First-principles data

cubic C in Fd-3m, substitutional N dopant adjacent to a substitutional Si dopant, charge 0, spin 1/2, about Cs symmetry, nucleus: C with 4 C at 1.53 to 1.55 Å, 2.34 Å from the atom with the most spin, mean of 2 alike; hybrid DFT (HSE06); isotropic ¹³C hyperfine coupling a 38.8 MHz; axial ¹³C hyperfine coupling b (A∥ = a + 2b) 3.34 MHz; net spin on the atom (in its Voronoi cell) 0.032 electrons; net s spin on the atom (in its PAW sphere) 0.005 electrons; net p spin on the atom (in its PAW sphere) 0.015 electrons
4H-SiC, Al on the Si site adjacent to Mg on the Si site, 4H polytype, charge -1, spin 1, on the hexagonal site of Si and the quasi-cubic site of Si, about Cs symmetry, nucleus: C with 3 Si at 1.82 to 1.84 Å and 1 Mg at 2.08 Å, 3.4 Å from the atom with the most spin, mean of 2 alike; r²SCAN on HSE06 geometries (remark: in a test radical the isotropic part was over 25% off the all-electron value); isotropic ¹³C hyperfine coupling a 9.22 MHz; axial ¹³C hyperfine coupling b (A∥ = a + 2b) 5.40 MHz